Calculated properties

Crystal & Case & Functional & Remark & Segregation energy with respect to the interstitial solute in bulk Cu (negative if bound) [eV] \\
\hline
C solute at the Σ3 (111)[1$\bar{1}$0] STGB in fcc Cu & replacing copper 1.2 Å from the grain-boundary plane, one solute atom for every 0.66 nm² & DFT (r2SCAN) & this method missed its lab check; the solute relaxes over 1 Å off that site & 0.95 \\